1. Cs3ZnH5 (I4/mcm): r2SCAN centroid of the Cs-projected phonon DOS 50 cm^-1, centroid of the Zn-projected phonon DOS 119 cm^-1, centroid of the H-projected phonon DOS 790 cm^-1